[DFT-PBEsol] Mg3PAs in Cmme, +2.4% uniaxial deformation along [001], cell otherwise fixed: avg. NN distance r_NN = 2.626 Å, minimum first-shell distance around Mg = 2.603 Å, longest center-to-vertex distance in the Mg coordination polyhedron = 2.701 Å
[DFT-PBEsol] Rb2CuBiF6 in P4/mmm, on the lattice of K2CuBiF6: avg. NN distance r_NN = 2.341 Å, average distance from the Rb site to its 4 nearest neighbors = 2.810 Å
[DFT-PBE] ordered Si0.5Ge0.5 in Cm, +1.6% biaxial strain in (010), no Poisson relaxation: avg. NN distance r_NN = 2.431 Å, minimum first-shell distance around Si = 2.399 Å, longest center-to-vertex distance in the Si coordination polyhedron = 2.466 Å
[DFT-PBEsol] CoNi3GeSi3 in Pm, under +2.25% shear between [100] and [010]: avg. NN distance r_NN = 2.265 Å, minimum first-shell distance around Si = 2.246 Å, longest center-to-vertex distance in the Si coordination polyhedron = 2.676 Å
[DFT-PBE] TiHfCN in R3m, +3.6% uniaxial deformation along [0001], cell otherwise fixed: avg. NN distance r_NN = 2.234 Å, minimum first-shell distance around Ti = 2.198 Å, longest center-to-vertex distance in the Ti coordination polyhedron = 2.256 Å
[DFT-r2SCAN] HfW2N3 in P2/m, constrained to the HfNb2N3 lattice: avg. NN distance r_NN = 2.155 Å, average distance from the W site to its 6 nearest neighbors = 2.220 Å
[DFT-r2SCAN] WMoGe2Si2 in Cm, +2.4% biaxial strain in (010), no Poisson relaxation: avg. NN distance r_NN = 2.654 Å, minimum first-shell distance around Si = 2.647 Å, longest center-to-vertex distance in the Si coordination polyhedron = 2.829 Å
[DFT-PBE] Ga2AsBi in P-4m2, -2.25% biaxial strain in (110), no Poisson relaxation: avg. NN distance r_NN = 2.564 Å, minimum first-shell distance around Bi = 2.693 Å, longest center-to-vertex distance in the Bi coordination polyhedron = 2.693 Å
[DFT-PBE] Ge2MoCrTe6, 2D sheet, in-plane uniaxial ε = +2%, ⊥ shortest lattice translation: avg. NN distance r_NN = 2.626 Å, vertical distance between the top and bottom atoms = 3.457 Å, minimum first-shell distance around Cr = 2.781 Å, longest center-to-vertex distance in the Cr coordination polyhedron = 2.797 Å, in-plane transverse strain = -0.474 %
[DFT-PBE] ordered Sc0.5In0.5N in Cm, -2.25% uniaxial deformation along [010], cell otherwise fixed: avg. NN distance r_NN = 2.259 Å, minimum first-shell distance around In = 2.305 Å, longest center-to-vertex distance in the In coordination polyhedron = 2.355 Å
[DFT-PBE] W2MoO9 in Cmmm, +1% biaxial strain in the (001) plane, other dimensions held: avg. NN distance r_NN = 1.923 Å, minimum first-shell distance around Mo = 1.915 Å, longest center-to-vertex distance in the Mo coordination polyhedron = 1.928 Å
[DFT-PBE] Hf3CoPd2Ge3 in Amm2, under +1.5% shear between [010] and [100]: avg. NN distance r_NN = 2.563 Å, minimum first-shell distance around Co = 2.434 Å, longest center-to-vertex distance in the Co coordination polyhedron = 2.437 Å
[DFT-PBEsol] Ba3ZrTi2Se9 in P4mm, +2.4% biaxial strain in (100), no Poisson relaxation: avg. NN distance r_NN = 2.695 Å, minimum first-shell distance around Zr = 2.527 Å, longest center-to-vertex distance in the Zr coordination polyhedron = 2.886 Å
[DFT-PBEsol] SrPd2Ge2 in I4/mmm, constrained to the SrNi2Ge2 lattice: avg. NN distance r_NN = 2.592 Å, average distance from the Pd site to its 4 nearest neighbors = 2.447 Å
[DFT-r2SCAN] Mg5ZnTe6 in P31m, on the lattice of ZnCd5Te6: avg. NN distance r_NN = 2.770 Å, average distance from the Mg site to its 4 nearest neighbors = 2.830 Å
[DFT-PBEsol] Ba2ScTaO6 in Fm-3m, on the lattice of Ba2YTaO6: avg. NN distance r_NN = 2.234 Å, average distance from the Sc site to its 6 nearest neighbors = 2.177 Å